compound, symmetry, case, functional, remark, result
manganese disulphide, R-3m, -, r2SCAN+rVV10+SOC, -, net spin moment 1.00 μB per atom
Ru₂PdNi₃GeSi₂, Ama2, at 1.5 GPa, r²SCAN, -, length of lattice vector a 7.425 Å; b lattice parameter 10.08 Å; lattice parameter c 5.907 Å; calculated density 9.213 g/cm3; mean nearest-neighbour distance 2.330 Å; shortest center-to-vertex distance in the Pd coordination polyhedron 2.523 Å
RuNi3Cu3Al, R3m, -, optPBE-vdW, doubtful: it includes the strain energy of another functional's geometry, E_f 0.00 eV atom⁻¹
Ag2CrSe2F, Pmmn, spins ferromagnetic, r²SCAN, -, E_f -0.77 eV atom⁻¹
In2AlBN4, Amm2, -, r²SCAN, -, V/N 11.5 Å3/atom
Pd₂AuCuSn₄, P-3m1, -, PET-OMat-S (machine-learned potential), -, wavenumber of the lowest-lying optical phonon at the Brillouin zone centre (negative if imaginary) 52.24 cm-1
InB₂N₂Sb, P3m1, -, r²SCAN, -, density of states within about 0.2 eV of the Fermi energy 0.141 states/eV per atom
Sn₃S₃Se₂Te, P3m1, -, LDA, "doubtful: the average over energy may be far from the value at the Fermi level itself, and can even change the other way", density of states within about 0.2 eV of the Fermi energy 0.154 states/eV per atom
monoclinic benzene (C₆H₆), P2₁/c, -, HSE06+D3, -, electron effective mass m* 1.44 m₀
CoAgCuAl, Pmmm, -, SCAN, "doubtful: a missing or small moment may come from starting with too little spin, or none", density of states within about 0.2 eV of the Fermi energy 0.529 states/eV per atom; mean Fermi velocity ⟨vF⟩ 3.184 10⁵ m/s
ordered PtS₁.₂₅Te₀.₇₅, Pm, +4.5% shear strain between [100] and [010], HSE06+D3(BJ), -, calculated VBM–CBM gap 0.00 eV
VTe₅, Cmcm, -, M06-SX, -, calculated VBM–CBM gap 0.00 eV